Formula & Space group & Case & Theory & Remark & Result & observed \\
\hline
CsInTe2 & I-4m2 & - & evGW0@r2SCAN & - & calculated bandgap energy 1.93 eV & CsInTe2 (I4/mcm): band gap 2.16 eV \\
CaTi2Pt2 & I4/mmm & on the lattice of CaZr2Pt2 & DFT-PBEsol & without LO-TO splitting & highest Γ-point phonon frequency 234 cm-1 & - \\
La2Au4Zn2GaSn & C222 & - & DFT-r2SCAN & - & enthalpy of formation -0.66 eV atom⁻¹ & - \\
BeZn2CdS4 & P-42m & on the lattice of BeZn2CdSe4 & HISS & - & calculated lowest direct band-gap energy E_dir 3.193 eV & - \\
spinel Ge3N4 & - & -1.5% uniaxial strain along [111] & DFT-r2SCAN & - & static dielectric constant 14.5 & Ge3N4 (phase not stated): static permittivity 6.5 (film) \\
Hf5Ta & P-62m & - & DFT-HSE06 & - & calculated bandgap energy 0.00 eV & - \\
MgY3O & Pm-3m & - & DFT (LDA) & - & DOS within ~0.2 eV of E_F 0.639 states/eV per atom & - \\
VNbC2 & Pmm2 & - & DFT (LDA) & - & volume 10.1 A^3/atom & - \\